Computed values

formula	symmetry	case	theory	mean atomic volume [Å³ per atom]
As<sub>2</sub>CuNiSr	I-4m2, no. 119	+2.25% equibiaxial strain in (110)	PBE	19.3